{"formula": "Na2MnHf2Te6", "sg": "C2/m", "xc": "r2SCAN+rVV10", "hole effective mass along [100] [m_e]": 0.38, "hole effective mass along b [m_e]": 0.46, "m_h* (⊥ ab plane) [m_e]": 6.6}
{"formula": "monoclinic Na₃Sr₂TaS₆", "sg": "C2/m, No. 12", "xc": "r²SCAN", "m_h* (⊥ ab plane) [m_e]": 0.97, "hole effective mass along [100] [m_e]": 2.5, "hole effective mass along b [m_e]": 2.5}